DFT results

Cd4MgSe2Te3 (R3m) | PET-MAD-S 1.6+D3(BJ) (machine-learned potential) (remark: without LO-TO splitting) | ω_max(Γ): 308 cm^-1
LaSb2O4Br (P4/mmm) | CAM-B3LYP (remark: without LO-TO splitting) | ω_max(Γ): 553 cm^-1
W2RhCu (I4/mmm) | MACE-MPA-0 (machine-learned potential) (remark: without LO-TO splitting) | ω_max(Γ): 208 cm^-1
CsNaZnS2 (C2/c) | HSE06 (remark: without LO-TO splitting) | ω_max(Γ): 312 cm^-1